Q: What does HSE give for Ca$_{2}$CdZnSe$_{4}$ (Amm2)?
A: The calculated band gap is 2.49 eV.

Task: estimate the GGA-PBEsol result for TiCo$_{4}$Ge$_{3}$ (I4/mmm).
Answer: incompressibility 182 GPa

Task: estimate the HSE result for PdAlTe$_{4}$ (C2/m).
Answer: min. optical phonon freq. at Γ (imag. as negative) 66.03 cm-1

Task: estimate the RS-DDH+SOC result for MgZn4Te5 (I-4m2).
Answer: calculated band gap 2.04 eV